hydroxylated m-ZrO2(-111) slab carrying 4.5 bridging OH per nm², tricarbonyl(trimethylenemethane)ruthenium adsorbed on a full inhibitor layer of trimethoxy(propyl)silane (bound by Si(nPr)(OMe)3 + H* → SiC5H13O2* + CH4O; 2.3 per nm²), cell footprint 1.33 nm² / transition-state theory on r²SCAN+rVV10 (remark: not checked against measurements; with estimated vibrations) / log10 of the rate constant of molecular desorption in s⁻¹ (150 °C): 12.7
a-In–Ga–Zn–O with cation ratio In:Ga:Zn = 1:4:1, O atom (bonded to 3 Ga; 2.86 Å from the defect) at an O vacancy (charge 0; the missing O was bonded to 1 In and 1 Ga; nearest metals Ga at 1.6 Å, In at 1.7 Å, Ga at 2.8 Å, Zn at 3.0 Å and Ga at 3.7 Å) / r²SCAN (remark: such values missed their lab check; a learned potential made the glass) / quadrupole coupling C_Q of ¹⁷O: 5.39 MHz / field-gradient asymmetry η: 0.42
a-InGaZnO4 (low density, 5.24 g/cc), O atom (of a hydroxyl; neighbours In at 2.22 Å (which has 5 O), In at 2.25 Å (6 O), In at 2.30 Å (5 O); H at 0.969 Å; 0.97 Å from the defect) at interstitial H (charge +1; as a hydroxyl; nearest metals In at 2.6 Å, In at 2.7 Å, In at 2.7 Å, Zn at 2.7 Å and Zn at 3.6 Å) / LAK on r²SCAN geometries (remark: such values missed their lab check; a learned potential made the glass) / quadrupole coupling C_Q of ¹⁷O: -6.69 MHz / field-gradient asymmetry η: 0.41
the gas-phase dissociation CoCl2(NCMe)⁻ (in loosely held pieces) → CoCl(NCMe)⁻ (rearranged) + Cl, NCMe: acetonitrile / ωB97M-V//ωB97X-D3(BJ) (remark: not checked against measurements; a ground state's spin is unsure) / dissociation energy at 0 K: 4.88 eV
single Sb adatom on a free-standing pristine 1H-WS2 monolayer / r²SCAN+rVV10 (remark: not checked against measurements; assumes that the spin changes freely) / barrier to pass through the sheet from where it lands: 8.04 eV
α-cristobalite SiO2(101) with 4.9 single silanols per nm², reaction O-Hf(NEtMe)3* + OH → O-Hf(NEtMe)2(OH)* + NEtMe (ligand's substitution by a radical; following O-H* + Hf(NEtMe)4 → O-Hf(NEtMe)3* + HNEtMe; the grafted Hf is bonded to one O and one OH of the surface), 1.63 nm² cell / HSE06-D3(BJ)//r²SCAN+rVV10 (remark: not checked against measurements) / reaction energy (from the separated reactants to the separated products): -1.65 eV
3C-SiC (F-43m), vacancy of C, in its lowest form at each charge / DD-r²SCAN (remark: not checked against measurements) / isotropic principal value of the elastic dipole (positive if it expands the crystal) (charge +2, Fermi level at the valence band top): -0.6 eV
hydroxylated wurtzite ZnO(0001), with 5.6 bridging OH per nm², after replacing 1.8 OH per nm² by Cl, reaction OH(surface) + HCl(g) → Cl(surface) + H2O(g), 1.08 nm² cell / r²SCAN+rVV10 (remark: not checked against measurements; a rebuilt layer, which a real surface needn't reach; the polar slab has an unscreened field) / mean reaction energy (from zero up to this coverage): -1.15 eV / mean reaction energy (from 0.9 per nm² up to this coverage): -1.10 eV